{"formula": "zinc aluminate spinel", "sg": "Fd3̄m", "case": "neutral Va_Al defect", "xc": "r²SCAN with the RPA's correction", "aluminum vacancy energy E_vac with the random-phase approximation (RPA) correction [eV]": 13.97}